{"formula": "aqueous cleavage of the Si-O bond of Si(C(CH3)3)(CH3)2-OSiH3 (a cluster model of a silylated oxide or low-k film) by acid hydrolysis with H3O⁺", "case": "1 M etchant, +3 explicit H2O, direct reaction, no adduct formed", "xc": "B3LYP-D4/C-PCM", "remark": "this method missed its lab check; probably too high, as the hydronium must stay beside the bond", "increase in Gibbs energy at 25 °C across the pair of points setting the barrier in ωB97M-V [kJ/mol]": 124.7}
{"formula": "aq. HO₂⁻ oxidation of Si(SiH₃)(OH)₂-SiH₃ (Si-Si bond, Si cluster model)", "case": "6 extra explicit H2O, [etchant] = 1 M, multistep oxidation pathway", "xc": "B3LYP-D4/C-PCM", "remark": "this method missed its lab check", "increase in Gibbs energy at 25 °C across the pair of points setting the barrier in ωB97M-V [kJ/mol]": 46.1}
{"formula": "hydrolysis of the Si–O bond of Si(OH)₃-OH in aqueous solution", "case": "neat H₂O, associative path, 6 added explicit H₂O", "xc": "B3LYP-D4/C-PCM", "remark": "this method missed its lab check", "increase in Gibbs energy at 25 °C across the pair of points setting the barrier in ωB97M-V [kJ/mol]": 77.9}
{"formula": "the aqueous oxidation of the Si-Si bond of Si(OH)-Si at a corner of a ten-atom cage cut from silicon and capped with H, as on a (111) face (a cluster model of silicon) by H2O2 with NH3", "case": "3 further explicit waters, etchant at 1 mol/L, its parts already together, multistep oxidation", "xc": "B3LYP-D4/C-PCM", "remark": "this method missed its lab check; rough, as its top isn't a saddle", "increase in Gibbs energy at 25 °C across the pair of points setting the barrier in ωB97M-V [kJ/mol]": 80.6}
{"formula": "the aqueous cleavage of the Hf-N bond of Hf(OH)3-NHHf(OH)3 (a cluster model of the oxidised surface of a nitride of Hf) by F⁻", "case": "3 further explicit waters, etchant at 1 mol/L, a path on which the metal first binds the new group", "xc": "B3LYP-D4/C-PCM", "remark": "this method missed its lab check; the metal has fewer neighbors than in many solids, so may react far more easily than its film; the metal may hold too few waters; ωB97M-V's barriers on metals are below measured ones; forms with a further bridge, which can be much lower, were left out", "increase in Gibbs energy at 25 °C across the pair of points setting the barrier in ωB97M-V [kJ/mol]": 53.3}
{"formula": "the aqueous cleavage of the In-N bond of InF2(H2O)-NHIn(OH)2(H2O) (a cluster model of InN) by water", "case": "3 further explicit waters, in pure water, hydrolysis", "xc": "B3LYP-D4/C-PCM", "remark": "this method missed its lab check; the metal has fewer neighbors than in many solids, so may react far more easily than its film; the metal may hold too few waters; ωB97M-V's barriers on metals are below measured ones; forms with a further bridge, which can be much lower, were left out", "increase in Gibbs energy at 25 °C across the pair of points setting the barrier in ωB97M-V [kJ/mol]": 66.9}
{"formula": "the aqueous cleavage of the Si-O bond of Si(OH)2F-OH by water (helped by H3PO4)", "case": "3 further explicit waters, etchant at 1 mol/L, associative path", "xc": "B3LYP-D4/C-PCM", "remark": "this method missed its lab check", "increase in Gibbs energy at 25 °C across the pair of points setting the barrier in ωB97M-V [kJ/mol]": 48.8}
{"formula": "Si-Si bond-breaking attack of HF₂⁻(aq) on the SiH₂(SiH₃)-SiH₃ cluster model of silicon", "case": "explicit solvation by 6 further H2O, 1 mol dm⁻³ etchant, by an associative mechanism", "xc": "B3LYP-D4/C-PCM", "remark": "this method missed its lab check; rough, as its top isn't a saddle", "increase in Gibbs energy at 25 °C across the pair of points setting the barrier in ωB97M-V [kJ/mol]": 128.7}
{"formula": "the aqueous oxidation of the Si-Si bond of SiH(OH)-SiH2 in the ring SiH(OH)(SiH2)5 (a cluster model of amorphous silicon) by HO2⁻", "case": "3 further explicit waters, etchant at 1 mol/L, multistep oxidation", "xc": "B3LYP-D4/C-PCM", "remark": "this method missed its lab check", "increase in Gibbs energy at 25 °C across the pair of points setting the barrier in ωB97M-V [kJ/mol]": 42.8}
{"formula": "breaking of the Si-O bond by H2O attack on Si(CH₃)₂F-OSiH₃ (a molecular model of low-k organosilicate) in aqueous media", "case": "neat H₂O, associative path, 3 added explicit H₂O", "xc": "B3LYP-D4/C-PCM", "remark": "this method missed its lab check", "increase in Gibbs energy at 25 °C across the pair of points setting the barrier in ωB97M-V [kJ/mol]": 102.3}
{"formula": "oxidation of SiF₃-H at its Si-H bond by HF-containing aqueous H₂O₂", "case": "+3 explicit H2O, [preassociated etchant] = 1 M, stepwise oxidation", "xc": "B3LYP-D4/C-PCM", "remark": "this method missed its lab check", "increase in Gibbs energy at 25 °C across the pair of points setting the barrier in ωB97M-V [kJ/mol]": 59.2}
{"formula": "aqueous-phase Si–Br cleavage through H₃PO₄ attack on a Si(SiH₃)₃–Br cluster representing silicon after halogen etching", "case": "explicit solvation by 3 further H2O, 1 mol dm⁻³ etchant, by an associative mechanism", "xc": "B3LYP-D4/C-PCM", "remark": "this method missed its lab check", "increase in Gibbs energy at 25 °C across the pair of points setting the barrier in ωB97M-V [kJ/mol]": 31.5}
{"formula": "the aqueous cleavage of the Si-O bond of Si(NH2)3-OSiH3 (a cluster model of silicon oxynitride) by water (helped by NH3)", "case": "3 further explicit waters, etchant at 1 mol/L, associative path", "xc": "B3LYP-D4/C-PCM", "remark": "this method missed its lab check; probably overstates the barrier, as another protonated group would leave first", "increase in Gibbs energy at 25 °C across the pair of points setting the barrier in ωB97M-V [kJ/mol]": 71.8}
{"formula": "Ge-Si bond oxidation in an aqueous medium with H₂O₂ as the oxidizing agent (SiGe represented by a GeH₂(SiH₃)-SiH₃ cluster)", "case": "1 extra explicit H2O, 1 M etchant, multistep oxidation", "xc": "B3LYP-D4/C-PCM", "remark": "this method missed its lab check; ωB97M-V's barriers for Ge and SiGe are far above those from measured etch rates", "increase in Gibbs energy at 25 °C across the pair of points setting the barrier in ωB97M-V [kJ/mol]": 148.0}
{"formula": "H₂O₂ oxidation of the Ge–Ge linkage of Ge(GeH₃)(OH)F-GeH₃ (a molecular model of germanium) in water", "case": "3 extra explicit H2O, [etchant] = 1 M, multistep oxidation pathway", "xc": "B3LYP-D4/C-PCM", "remark": "this method missed its lab check; ωB97M-V's barriers for Ge and SiGe are far above those from measured etch rates", "increase in Gibbs energy at 25 °C across the pair of points setting the barrier in ωB97M-V [kJ/mol]": 99.1}